Calculations on cubic RbPdCrF<sub>6</sub> [F-43m] with r2SCAN+U fit to orders yield a spin-wave bandwidth from exchange constants fitted to magnetic orderings of 108 meV, a paramagnetic Curie temperature θ<sub>p</sub> by total-energy mapping of magnetic orders of 217 K and a spin wave stiffness coefficient from exchange constants fitted to spin configurations of 90 meV Å². As measured, Ba2MnUO6 (Fm-3m) has a Curie-Weiss temperature of -5 K ((NH4)3FeF6 type, fit from 77 to 1200 K, magnetic susceptibility). With r2SCAN+U fit to orders, we obtain for cubic Ba<sub>2</sub>MnUO<sub>6</sub> [Fm-3m] a spin-wave bandwidth from exchange constants fitted to magnetic orderings of 11 meV and a paramagnetic Curie temperature θ<sub>p</sub> by total-energy mapping of magnetic orders of 56 K.